First-principles data

With PBE, we obtain for hexagonal Ti6AlSn intermetallic (space group P-6m2, hexagonal) a D_calc of 5.16 g/cm³, a decomposition energy (negative if stable) of 11 meV/atom, an energy of cohesion of 5.07 eV/atom and a density of states at the Fermi level of 0.78 per eV per atom.
With r²SCAN+U, we obtain for Ca2CoO3 (space group Fddd) a D_calc of 4.22 g/cm³ and a decomposition energy (negative if stable) of 56 meV/atom.
With r²SCAN, we obtain for tetragonal LaNiBN (space group P4/nmm, tetragonal) a D_calc of 7.12 g/cm³, a decomposition energy (negative if stable) of 4 meV/atom, an energy of cohesion of 5.93 eV/atom and a density of states at the Fermi level of 0.44 per eV per atom.
With r²SCAN, we obtain for tetragonal Fe8Rh11 intermetallic (space group I4/mmm, tetragonal) a D_calc of 10.15 g/cm³, a decomposition energy (negative if stable) of 35 meV/atom, an energy of cohesion of 5.28 eV/atom and a density of states at the Fermi level of 0.70 per eV per atom.
With r²SCAN+rVV10, we obtain for tetragonal praseodymium beryllium antimonide (Pr2BeSb4) (space group P-4m2, tetragonal) a D_calc of 6.96 g/cm³, a decomposition energy (negative if stable) of -16 meV/atom and a density of states at the Fermi level of 0.31 per eV per atom.
With r²SCAN+rVV10, we obtain for monoclinic HgCdAsBr (space group P2/m, monoclinic) a D_calc of 6.62 g/cm³, a decomposition energy (negative if stable) of 27 meV/atom and an energy of cohesion of 2.07 eV/atom.
With r²SCAN, we obtain for tetragonal lanthanum rhodium silicide (LaRhSi3) (space group I4mm, tetragonal) a D_calc of 6.01 g/cm³, a decomposition energy (negative if stable) of -58 meV/atom, an energy of cohesion of 5.54 eV/atom and a density of states at the Fermi level of 0.36 per eV per atom.
Calculations on tetragonal potassium zirconium telluride (K4ZrTe4) (space group P-421c, tetragonal) with PBE yield a D_calc of 3.19 g/cm³, a decomposition energy (negative if stable) of 2 meV/atom and an energy of cohesion of 3.18 eV/atom.
Calculations on tetragonal thallium barium fluoride (Tl2BaF4) (space group I4/mmm, tetragonal) with PBE yield a D_calc of 6.01 g/cm³, a decomposition energy (negative if stable) of 0 meV/atom and an energy of cohesion of 4.16 eV/atom.
Calculations on hexagonal vanadium aluminum boride (V2AlB6) (space group P6/mmm, hexagonal) with PBE yield a D_calc of 4.41 g/cm³, a decomposition energy (negative if stable) of 28 meV/atom, an energy of cohesion of 6.23 eV/atom and a density of states at the Fermi level of 0.29 per eV per atom.
Calculations on GdPdTl (space group P-62m) with r²SCAN yield a D_calc of 11.45 g/cm³, a decomposition energy (negative if stable) of -38 meV/atom, an energy of cohesion of 4.09 eV/atom and a density of states at the Fermi level of 0.55 per eV per atom.
With r²SCAN+rVV10, we obtain for monoclinic potassium silver tin selenide (K2Ag2SnSe4) (space group P2/c, monoclinic) a D_calc of 4.89 g/cm³, a decomposition energy (negative if stable) of -2 meV/atom and an energy of cohesion of 3.24 eV/atom. As measured, K2Ag2SnSe4 (monoclinic) has a density of 4.845 g/cm³ (single crystal, X-ray density).